First-principles data

According to PBE, V substituting for Mo (site 1 of 2) in TiNb2Mo2N5 [P3m1] (16.7% V) has an average DOS within approximately ±0.4 eV of the Fermi level of 0.356 states/eV per atom.